Computed values

DFT-LDA run on Zr2TiMoC4 (space group R3m, #160), neutral C self-interstitial, vs. pure elements, 32 atoms/cell (remark: doubtful: it includes the strain energy of another functional's geometry) finished: defect formation energy = 2.63 eV
SevenNet-l3i5 (machine-learned potential) run on La2PdZnO6 (space group R-3, #148), neutral Pd antisite on the La site, vs. pure elements, 30 atoms/cell finished: defect formation energy = 9.04 eV
PET-OMAD-S (machine-learned potential) run on Ge8S3Se4Te (space group Pm), neutral S vacancy (site 3 of 3), 32-atom cell, from the pure elements (remark: doubtful: it includes the strain energy of another functional's geometry) finished: defect formation energy = 2.29 eV
TM run on beta-polonium, neutral monovacancy, vs. pure elements, 32 atoms/cell (remark: doubtful: it includes the strain energy of another functional's geometry) finished: defect formation energy = 0.54 eV
r²SCAN+SOC run on Cd4Hg3Se3Te4 (space group Cm, #8), neutral Cd vacancy defect (site 3 of 4), vs. pure elements, 42 atoms/cell (remark: doubtful: it includes the strain energy of another functional's geometry) finished: defect formation energy = 3.09 eV
r2SCAN meta-GGA run on Mg8YAg4 (space group C2/m, #12), neutral Ag vacancy defect, vs. pure elements, 26 atoms/cell finished: defect formation energy = 1.37 eV
GGA-PBEsol run on Pt5Ni3Si8 (space group Pm, #6), neutral Pt vacancy defect (site 1 of 5), vs. pure elements, 32 atoms/cell finished: defect formation energy = 2.03 eV
DFT-LDA run on PtNi5Al6 (space group Pmmm, #47), neutral Ni vacancy defect (site 3 of 3), vs. pure elements, 24 atoms/cell (remark: doubtful: it includes the strain energy of another functional's geometry) finished: defect formation energy = 1.24 eV
MACE-MPA-0 (machine-learned potential) run on Re4Al11 (space group P-1, #2), neutral C interstitial, 30-atom cell, Re-rich growth conditions finished: defect formation energy = 1.27 eV
r2SCAN meta-GGA run on GeSiO4 (space group P-42_1m, #113), neutral Si vacancy defect, vs. pure elements, 24 atoms/cell finished: defect formation energy = 15.24 eV
PET-OMat-S+D3(BJ) (machine-learned potential) run on MgZn6Se5Te2 (space group R3m, #160), neutral Se vacancy defect (site 5 of 5), vs. pure elements, 42 atoms/cell finished: defect formation energy = 3.58 eV
HSE06 hybrid DFT run on Au6AgSn (space group P-6m2), neutral Au vacancy (site 2 of 2), 24-atom cell, from the pure elements (remark: doubtful: it includes the strain energy of another functional's geometry) finished: defect formation energy = 0.38 eV